Formula; Symmetry; Method; Result
Hf3ZnGa3 intermetallic; C2/m; DFT (r2SCAN); resistivity–mean free path product along the worst axis 32.4 ×10⁻¹⁶ Ω m²
CaRh2Sn2; I4/mmm; DFT (r2SCAN); resistivity–mean free path product along the worst axis 22.8 ×10⁻¹⁶ Ω m²
TiPdPt6 intermetallic; P4/mmm; DFT (r2SCAN); resistivity–mean free path product along the worst axis 8.50 ×10⁻¹⁶ Ω m²
Ti4Ni3Pd2; C2/m; DFT (r2SCAN); "resistivity–mean free path product along the worst axis 24.7 ×10⁻¹⁶ Ω m²; current spin polarisation P 10 %"
Cr5SnSe8 (chromium tin selenide); Cm; DFT (r2SCAN); "resistivity–mean free path product along the worst axis 445 ×10⁻¹⁶ Ω m²; current spin polarisation P 100 %"
CeZnIn intermetallic; P63/mmc; DFT (r2SCAN); resistivity–mean free path product along the worst axis 52.9 ×10⁻¹⁶ Ω m²
MoMn2GeN; P4/mbm; DFT (r2SCAN); resistivity–mean free path product along the worst axis 19.2 ×10⁻¹⁶ Ω m²
Fe2Rh3Pt2; Cmmm; DFT (r2SCAN); resistivity–mean free path product along the worst axis 32.8 ×10⁻¹⁶ Ω m²
BaAu3 intermetallic; R-3m; DFT (r2SCAN); resistivity–mean free path product along the worst axis 83.1 ×10⁻¹⁶ Ω m²
Zr6MoAg intermetallic; I4/mmm; DFT (r2SCAN); resistivity–mean free path product along the worst axis 16.1 ×10⁻¹⁶ Ω m²
BaRh3BAs; Cmcm; DFT (r2SCAN); resistivity–mean free path product along the worst axis 69.4 ×10⁻¹⁶ Ω m²
Ag4Zn8In; Pmm2; DFT (r2SCAN); resistivity–mean free path product along the worst axis 18.8 ×10⁻¹⁶ Ω m²
TaV2Mo6; P-1; DFT (r2SCAN); resistivity–mean free path product along the worst axis 9.74 ×10⁻¹⁶ Ω m²
La2NiCu3Ga4 intermetallic; P-4m2; DFT (r2SCAN); resistivity–mean free path product along the worst axis 20.4 ×10⁻¹⁶ Ω m²
Nb3Ni4Ge4; Immm; DFT (r2SCAN); "resistivity–mean free path product along the worst axis 20.2 ×10⁻¹⁶ Ω m²; current spin polarisation P 3 %"
AgIn intermetallic; Pmmn; DFT (r2SCAN); resistivity–mean free path product along the worst axis 14.7 ×10⁻¹⁶ Ω m²
Ca6AuBi5 intermetallic; Cmmm; r2SCAN+rVV10; resistivity–mean free path product along the worst axis 22.1 ×10⁻¹⁶ Ω m²
Mg8In2Ga intermetallic; Immm; DFT (r2SCAN); resistivity–mean free path product along the worst axis 17.6 ×10⁻¹⁶ Ω m²
Sr2PtIrN2; Pmmm; DFT (r2SCAN); resistivity–mean free path product along the worst axis 143 ×10⁻¹⁶ Ω m²
MgCo6As2P2; Amm2; DFT (r2SCAN); resistivity–mean free path product along the worst axis 107 ×10⁻¹⁶ Ω m²
Pd8Ga2Bi intermetallic; C2/m; DFT (r2SCAN); resistivity–mean free path product along the worst axis 16.8 ×10⁻¹⁶ Ω m²
EuNiO3; Pnma; r2SCAN+U; "resistivity–mean free path product along the worst axis 43.5 ×10⁻¹⁶ Ω m²; current spin polarisation P 100 %"
Mo2TcSe4; P-1; DFT (r2SCAN); resistivity–mean free path product along the worst axis 867 ×10⁻¹⁶ Ω m²
TaPd5Al4 intermetallic; P4/mmm; DFT (r2SCAN); resistivity–mean free path product along the worst axis 13.3 ×10⁻¹⁶ Ω m²
Sr2In3Al intermetallic; P3m1; DFT (r2SCAN); resistivity–mean free path product along the worst axis 209 ×10⁻¹⁶ Ω m²
Y2RuZn16; R3m; DFT (r2SCAN); resistivity–mean free path product along the worst axis 25.6 ×10⁻¹⁶ Ω m²
Ca2Au3ZnGa4 intermetallic; P-4m2; DFT (r2SCAN); resistivity–mean free path product along the worst axis 15.9 ×10⁻¹⁶ Ω m²
CaSc4 intermetallic; I4/mmm; DFT (r2SCAN); resistivity–mean free path product along the worst axis 883 ×10⁻¹⁶ Ω m²
CaNi2Si (calcium nickel silicide); P63/mmc; DFT (r2SCAN); resistivity–mean free path product along the worst axis 37.1 ×10⁻¹⁶ Ω m²
Ca2Pd4Si3 (calcium palladium silicide); Cmce; DFT (r2SCAN); resistivity–mean free path product along the worst axis 18.0 ×10⁻¹⁶ Ω m²
TaNbZn intermetallic; Cmmm; DFT (r2SCAN); resistivity–mean free path product along the worst axis 16.2 ×10⁻¹⁶ Ω m²
La2Rh5Zn2Sn intermetallic; P4/mbm; DFT (r2SCAN); resistivity–mean free path product along the worst axis 27.6 ×10⁻¹⁶ Ω m²